Calculated properties

| compound | symmetry | case | theory | remark | result |
|---|---|---|---|---|---|
| InAl2PAs2 | P3m1 | -1% uniaxial strain along [0001] | r2SCAN | - | E_strained − E_unstrained 0.987 meV/atom; uniaxial stress (tension positive) -1.322 GPa |
| wurtzite ZnO | P6₃mc | -3% (101̄0) biaxial strain, out-of-plane dimension fixed | PBEsol | - | E_strained − E_unstrained 22.20 meV/atom; average in-plane stress (σxx + σyy)/2 (tensile > 0) -10.65 GPa |
| tetragonal Ga₂S₂Te | I4₁md | +1.5% (110) biaxial strain, out-of-plane dimension fixed | r2SCAN | - | E_strained − E_unstrained 2.500 meV/atom; average in-plane stress (σxx + σyy)/2 (tensile > 0) 0.997 GPa |
| tetragonal NaLiRaSnSe₄ | I4̄ | uniaxially strained by +3.6% along [001] | r2SCAN | - | E_strained − E_unstrained 3.205 meV/atom; uniaxial stress (tension positive) 0.923 GPa |
| 3R-WSe₂ | - | +0.5% biaxial strain parallel to (0001) | GFN1-xTB (tight binding) | doubtful: it relaxed to a cell whose proportions differ from the given one's by over 8% | E_strained − E_unstrained 0.584 meV/atom; average in-plane stress (σxx + σyy)/2 (tensile > 0) 0.993 GPa |
| orthorhombic Ca₃SeC₃ | Cmmm | uniaxially strained by +1% along [010] | r2SCAN | - | E_strained − E_unstrained 1.054 meV/atom; uniaxial stress (tension positive) 1.595 GPa |
| RbKLi2Se2 | P4mm | +3% biaxial strain in the (110) plane | r2SCAN | - | E_strained − E_unstrained 7.263 meV/atom; average in-plane stress (σxx + σyy)/2 (tensile > 0) 1.403 GPa |
| orthorhombic Ca₃SiO | Imma | +2% biaxial strain parallel to (001) | r²SCAN+D3(BJ) | - | E_strained − E_unstrained 7.577 meV/atom; average in-plane stress (σxx + σyy)/2 (tensile > 0) 2.886 GPa |
| CsCuSe | Cmcm | +1.2% uniaxial strain along [100] | optPBE-vdW | - | E_strained − E_unstrained 0.235 meV/atom; uniaxial stress (tension positive) 0.191 GPa |
| Sr3Ti2SnO9 | P-3m1 | -2.4% uniaxial strain along [11-20] | r2SCAN | - | E_strained − E_unstrained 6.353 meV/atom; uniaxial stress (tension positive) -6.874 GPa |
| orthorhombic perovskite LaScO₃ | - | uniaxially strained by -1.2% along [010] | r2SCAN | - | E_strained − E_unstrained 1.284 meV/atom; uniaxial stress (tension positive) -2.608 GPa |
| orthorhombic CaScZn₄ | Pmmm | +2% (001) biaxial strain, out-of-plane dimension fixed | PET-MAD-S 1.6 (machine-learned potential) | - | E_strained − E_unstrained 6.385 meV/atom; average in-plane stress (σxx + σyy)/2 (tensile > 0) 2.625 GPa |
| tetragonal Mg₂ZnN₂ | I4/mmm | uniaxially strained by +2% along [100] | PBEsol | - | E_strained − E_unstrained 3.323 meV/atom; uniaxial stress (tension positive) 4.536 GPa |
| Mg3BN3 | P4/mmm | +3% biaxial strain in the (001) plane | PBEsol | - | E_strained − E_unstrained 14.91 meV/atom; average in-plane stress (σxx + σyy)/2 (tensile > 0) 7.035 GPa |
| rhombohedral NaLi₂BiI₆ | R3 | -1.5% biaxial strain parallel to (0001) | r2SCAN | - | E_strained − E_unstrained 1.589 meV/atom; average in-plane stress (σxx + σyy)/2 (tensile > 0) -0.480 GPa |
| orthorhombic InS | Pnnm | -1.5% biaxial strain parallel to (010) | LDA | doubtful: it relaxed to a cell whose proportions differ from the given one's by over 8% | E_strained − E_unstrained 2.120 meV/atom; average in-plane stress (σxx + σyy)/2 (tensile > 0) -0.966 GPa |
| hexagonal PtIr₂Cu₃ | P6̄m2 | +2.25% biaxial strain parallel to (0001) | HSE03 | doubtful | E_strained − E_unstrained 21.22 meV/atom |
| tetragonal NbAs | I4₁md | +1% biaxial strain parallel to (110) | vdW-DF3-opt2 | - | E_strained − E_unstrained 3.855 meV/atom; average in-plane stress (σxx + σyy)/2 (tensile > 0) 3.785 GPa |
| Zn2SSe | P3m1 | +2.25% uniaxial strain along [0001] | PBEsol | - | E_strained − E_unstrained 3.306 meV/atom; uniaxial stress (tension positive) 2.596 GPa |
| PbBrI | R-3m | +2% biaxial strain in the (0001) plane, other dimensions held | LDA | - | E_strained − E_unstrained 3.989 meV/atom; average in-plane stress (σxx + σyy)/2 (tensile > 0) 0.856 GPa |
| cubic Na₃AuO | Pm3̄m | +3% biaxial strain parallel to (001) | r2SCAN | - | E_strained − E_unstrained 7.975 meV/atom; average in-plane stress (σxx + σyy)/2 (tensile > 0) 2.158 GPa |
| Li2HfCl6 | R-3 | -2% uniaxial strain along [11-20] | r²SCAN+D3(BJ) | - | E_strained − E_unstrained 1.369 meV/atom; uniaxial stress (tension positive) -1.005 GPa |
| orthorhombic ordered Ga₀.₇₅Al₀.₂₅P₀.₂₅As₀.₇₅ | Pmm2 | +1% biaxial strain parallel to (001) | r2SCAN | - | E_strained − E_unstrained 1.750 meV/atom; average in-plane stress (σxx + σyy)/2 (tensile > 0) 1.250 GPa |
| Ga4P3As | P3m1 | -1% biaxial strain in the (11-20) plane | PBEsol+D3(BJ) | - | E_strained − E_unstrained 2.346 meV/atom; average in-plane stress (σxx + σyy)/2 (tensile > 0) -1.825 GPa |
| tetragonal ordered In₀.₄Ga₀.₂Al₀.₄P | I4̄m2 | applied [110]–[001] shear of +0.75% | r2SCAN | - | E_strained − E_unstrained 0.224 meV/atom; σ_shear 0.427 GPa |
| cubic Sr₂RuH₆ | Fm3̄m | +3% biaxial strain parallel to (001) | PBEsol | - | E_strained − E_unstrained 7.607 meV/atom; average in-plane stress (σxx + σyy)/2 (tensile > 0) 3.302 GPa |
| tetragonal Zn₂GaPN₄ | I4̄ | +2% biaxial strain parallel to (001) | PBEsol+U | - | E_strained − E_unstrained 6.026 meV/atom; average in-plane stress (σxx + σyy)/2 (tensile > 0) 4.778 GPa |
| tetragonal NaCuC₂ | P4/mmm | uniaxially strained by -0.5% along [100] | rev-vdW-DF2 | - | E_strained − E_unstrained 0.091 meV/atom; uniaxial stress (tension positive) -0.210 GPa |
| trigonal KNaTiF₆ | P312 | +3% (101̄0) biaxial strain, out-of-plane dimension fixed | r2SCAN | - | E_strained − E_unstrained 4.632 meV/atom; average in-plane stress (σxx + σyy)/2 (tensile > 0) 1.401 GPa |
| monoclinic Br₂ICl | C2/m | -1.5% biaxial strain parallel to (001) | r²SCAN+D3(BJ) | - | E_strained − E_unstrained 0.825 meV/atom; average in-plane stress (σxx + σyy)/2 (tensile > 0) -0.274 GPa |
| orthorhombic HRhS₂ | Pmn2₁ | +1% biaxial strain parallel to (010) | BEEF-vdW | - | E_strained − E_unstrained 1.506 meV/atom; average in-plane stress (σxx + σyy)/2 (tensile > 0) 1.447 GPa |
| wurtzite SiC | - | applied [112̄0]–[11̄00] shear of +6.75% | GFN1-xTB (tight binding) | - | E_strained − E_unstrained 22.08 meV/atom; σ_shear 9.254 GPa |